First-principles data

Crystal	Space group	System	expt.	Method	Calculated E$_{g}$ [eV]
monoclinic ordered Sn0.5Ge0.5S0.25Se0.25Te0.5	Pm	4/4 superlattice	-	HSE06@PBE	0.6
Hf2TiCrN4	P-3m1	2 + 2 superlattice	-	PBE	0.0
Bi$_{2}$Se$_{2}$Te	-	free-standing 2D crystal	-	vdW-DF-cx	1.2
triclinic PtIrW$_{2}$Mo$_{2}$Nb$_{2}$	P1	2:2 superlattice	-	SCAN	0.0
SnS$_{2}$	-	free-standing 2D crystal, parallel-stacked bilayer, S on top of Sn	-	HSEsol	2.1
tetragonal Ga$_{3}$Sb$_{2}$As	P$\bar{4}$m2	-	-	PBEsol+D3(BJ)	0.2
hexagonal MoN	P6$_{3}$/mmc	-	MoN (phase not stated): band gap = 0 eV (a metal, no gap)	PBEsol	0.0
tetragonal NbSbTe$_{8}$	P422	1:1 superlattice	-	LDA	0.0
BiSbSe$_{3}$	-	free-standing 2D crystal, parallel-stacked bilayer, Se on top of Sb	-	r2SCAN+D3(BJ)	0.7
NiNbMo2	Fm-3m	-	-	RPBE	0.0
CdCl$_{2}$	-	free-standing 2D crystal, bilayer, parallel stacking, Cl above subsurface Cl	-	HSE06	5.2
monoclinic HgZnCd$_{2}$S$_{2}$Se$_{2}$	Pm	1:1 superlattice	-	HSE06	1.1